First-principles data

We ran HSE06 ΔSCF on r²SCAN+rVV10 geometries on a surface In atom (bonded to 2 P, and to F and Cl of the adsorbate; 0.7 Å below the adsorbate-free surface's top heavy atom) beside reacted ClF3 (split into Cl (on In and P), 2 × F (on In) and F (on P)) on clean InP(110) (coverage 0.68 per nm²) (remark: its lab check passed, but had no case like this; other products may be lower) and found that its In 3d5/2 CLS relative to the substrate component is 0.72 eV. When a surface In atom (bonded to 5 O, and to Cl of the adsorbate; 0.9 Å below the adsorbate-free surface's top heavy atom; one of 2 alike) beside reacted HCl (split into Cl (on In) and H (on O)) on clean (111) facet of bixbyite-structured In2O3 (coverage 0.56 per nm²) is calculated with r²SCAN ΔSCF on r²SCAN+rVV10 geometries (remark: its lab check passed, but had no case like this; other products may be lower), the In 3d5/2 CLS relative to the substrate component is 0.24 eV, the In 3d5/2 BE shift from the substrate line (initial-state part only) is 0.09 eV and the final-state contribution to the In 3d5/2 core-level shift relative to the substrate peak is 0.15 eV. When an In atom (in C2H6In; bonded to 2 C, and to 2 O of the surface) of the adsorbed product of the step O-H* + InMe3 → O-InMe2* + CH4 on hydroxylated wurtzite ZnO(10-10) with 3.0 on-top OH, 3.0 μ-OH and 3.0 H2O per square nanometre (coverage 0.75 per nm²) is calculated with r²SCAN ΔSCF on r²SCAN+rVV10 geometries (remark: not checked against measurements; the product may have lower forms), the In 3d5/2 BE shift (ref. In with 3 C neighbors in InMe3 gas) is -1.09 eV, the initial-state In 3d5/2 CLS referenced to In bonded to 3 C in InMe3 vapor is -0.11 eV and the final-state relaxation contribution to the In 3d5/2 XPS shift relative to In bonded to 3 C in the gas-phase InMe3 molecule is -0.98 eV. When a surface In atom (bonded to 3 As, and to Cl of the adsorbate; 0.5 Å below the adsorbate-free surface's top heavy atom) beside intact adsorbed HfCl4 on clean In0.5Ga0.5As(110) (coverage 0.69 per nm²) is calculated with r²SCAN ΔSCF on r²SCAN+rVV10 geometries (remark: its lab check passed, but had no case like this; the alloy is an ordered stand-in), the In 3d5/2 CLS relative to the substrate component is 0.27 eV, the In 3d5/2 BE shift from the substrate line (initial-state part only) is 0.09 eV and the final-state contribution to the In 3d5/2 core-level shift relative to the substrate peak is 0.18 eV.